First-principles data

RbAg$_{3}$Br$_{6}$ [#1] by DFT-r2SCAN → formation energy -0.80 eV per atom
RuOs$_{2}$P$_{12}$ [#2] by B3LYP (remark: doubtful: it includes the strain energy of another functional's geometry) → energy of mixing ΔE$_{mix}$ (reference states: OsP$_{4}$ and RuP$_{4}$, both in space group P-1) 1.347 meV/atom
Ba$_{3}$Nb$_{2}$CrO$_{9}$ [#164] by SevenNet-0 (machine-learned potential) → bulk modulus B 116 GPa
GeSi$_{5}$C$_{5}$Sn [#6], Bi$_\text{Sn}$ center, 1 out of 4 by DFT-r2SCAN → DOS near E$_{F}$ (about ±0.4 eV) 0.104 states/eV per atom
WNi$_{3}$ [#194], (10-10) surface, 8.7 Å thick film by DFT-r2SCAN → surface energy 2.20 J/m2
Fe$_{4}$PdNi$_{7}$ [#2] by EAM (force field) → isotropic shear modulus μ (Hill approximation) 57.19 GPa, polycrystalline Young's modulus (Hill) 152.0 GPa, ν (Hill average) 0.329, speed of sound (longitudinal, polycrystalline) 5.019 km s⁻¹, polycrystalline transverse sound velocity 2.535 km s⁻¹, Debye temperature from elastic constants 374.7 K
La$_{2}$PdAl$_{6}$ [#164] by r²SCAN+SOC (remark: doubtful: it includes the strain energy of another functional's geometry) → formation energy -0.55 eV per atom
Ba$_{2}$AuCu [#160], (11-20) surface, 4.5 Å thick film by r²SCAN+D4 → surface energy 0.58 J/m2